First-principles data

With r²SCAN+rVV10, we obtain for the polar orthorhombic Pca21 phase of HfO₂ with selenium on 3.12% of the anion sites (no applied stress, Hf₃₂O₆₂Se₂ model cell, single-domain crystal, axis convention: 1 the longest axis, 3 parallel to P on the fluorite-referenced branch) an e33^clamped-ion of 0.54 C/m², an ion-relaxation contribution to e33 of -2.18 C/m² and a C33 (clamped-ion) of 421 GPa. With r²SCAN+rVV10, we obtain for polar orthorhombic (Pca21) HfO2 with Se on 6.25% of the anion sites (stress-free, Hf32O60Se4 cell, single domain, axis 1 the long one and 3 along the polarization as counted from fluorite) an e33^clamped-ion of 0.41 C/m², an ion-relaxation contribution to e33 of -1.96 C/m² and a C33 (clamped-ion) of 403 GPa. With r²SCAN+rVV10, we obtain for (Zn, Hf)-codoped w-GaN with Zn on 8.33% and Hf on 8.33% of cation sites ((0001) film, +2% epitaxial strain, one Ga₄₀Zn₄Hf₄N₄₈ SQS supercell, single-domain state) an e33^clamped-ion of -0.81 C/m², an ion-relaxation contribution to e33 of 2.33 C/m² and a C33 (clamped-ion) of 403 GPa.